Calculated properties

the reaction 3 RhF6(g) + 17/2 SiH3N(CH3)2(g) → Rh3Si4(s) + 9/2 SiF4(g) + 17/2 HN(CH3)2(g) + 17/2 H2(g) by ωB97M(2) with measured sublimation enthalpies and rev-vdW-DF2's formation energy of the solid (remark: the same calculation in ωB97M-V missed its lab check) => reaction enthalpy ΔH at T = 298 K -55.94 eV
MoOI3 adspecies on the Si termination of Mo3Si(110) by rev-vdW-DF2 (remark: this method missed its lab check) => binding energy to the surface (negative if bound) -4.22 eV, ΔE_form (ref. Mo(s), HI(g), H2O(g), H2(g)) -4.96 eV
lanthanum-doped wurtzite Al0.67Sc0.33N (8.33% of cation sites), (0001) film, biaxial strain ε = -1%, one quasi-random cation arrangement in an Al28Sc16La4N48 cell by HSE06 on r2SCAN+rVV10 geometries (remark: this method missed its lab check) => theoretical VBM–CBM gap (counting any defect levels) 3.84 eV
gas-phase reaction WCl5 + SiH3NHSiH3 → W(N(SiH3)2)Cl4 + HCl, second reactant: a molecular model of an imide bridge; surface modeled: silicon nitride by PBE0-D3(BJ)//ωB97X-D3(BJ) (ωB97X-V for some structures) (remark: not checked against measurements; strong spin-orbit coupling is left out) => ΔH‡(298 K) relative to separated reactants on the doublet surface 14.5 kJ mol⁻¹
wurtzite GaN, defect pair of an aluminum-for-gallium substitution and a nitrogen interstitial, charge -1, C1 symmetry, local vibrational mode: the 2nd highest of 8 by HSE06 at r2SCAN's lattice => ω_harm 818 1/cm
reactant complex of the gas-phase ligand exchange Rh(CH2CHCHCH2)Cp + AlCl3 → Rh(CH2CHCHCH2)Cl + AlCpCl2, calculated as a singlet by ωB97X-D3(BJ) => ΔS(298 K, 1 bar) relative to separated reactants -190.7 J/(mol K), length of the additional Rh-Al bond between the two reactants 2.55 Å, Mayer bond order for the additional inter-reactant Rh-Al bond 0.38, sum of Hirshfeld atomic charges Σq over the fragment from reactant 1 0.48 e
gas-phase dissociative ionization e⁻ + Al(tBu)3 → Al(tBu)2⁺ + tBu + 2 e⁻ by ωB97M-V//ωB97X-D3(BJ) (remark: not checked against measurements) => 0 K thermochemical threshold energy 8.65 eV
Si0.5Ge0.5(100)(2×1) with two Cl per dimer (one on each atom), etch step (*Ge)2(*SiCl)GeCl + Cl2(g) → (*Ge)2GeCl2 + *SiCl2 (Cl2 breaking the Ge-Si dimer bond), reacting Ge initially bonded to Cl (2.16 Å), Ge (2.44 Å), Ge (2.45 Å) and Si (2.47 Å), breaking the 2.47 Å bond, cell area 1.22 nm² by r2SCAN+rVV10 (remark: one random arrangement of the alloy) => change in surface-normal dipole per cell with products adsorbed vs. the pre-reaction surface (outward positive) 0.00 e Å